DFT results

Ga–Au pair (neutral atoms, isolated), lowest electronic state found, relative to the separate atoms by scalar-relativistic Hartree-Fock (remark: not checked against measurements) → V(r = 1.4 Å) 32.19 eV, V(r = 1.5 Å) 20.04 eV, V(r = 1.6 Å) 12.21 eV, V(r = 1.8 Å) 3.882 eV, V(r = 2 Å) 0.432 eV, V(r = 2.2 Å) -0.917 eV
gaseous Ni(dmap)2, name: bis(1-dimethylamino-2-propoxo)nickel by ωB97M-V//ωB97X-D3(BJ) → ΔE_relax (cation, neutral geometry → cation geometry) -0.34 eV